DFT results

formula	symmetry	system	theory	remark	substitution energy [eV]
triclinic Cd3Tl2Sb3	P-1	Al replacing Cd (Al_{Cd}) (3-fold site), substituted fraction x = 1/12	r2SCAN+D4+SOC	doubtful: it includes the strain energy of another functional's geometry	0.49
PtPd12In3	P4/mmm	Ag substituting for In (site 1 of 2), 1 in 6	PET-OMat-S (machine-learned potential)	-	1.72
1T-HfTe2	P-3m1	W substituting for Hf, 1 in 9	PET-MAD-S 1.6 (machine-learned potential)	doubtful: it includes the strain energy of another functional's geometry	3.98
monoclinic Y4InS2	P2_1/m	Sn replacing In (Sn_{In}), substituted fraction x = 1/4	LDA	doubtful: it includes the strain energy of another functional's geometry	-0.58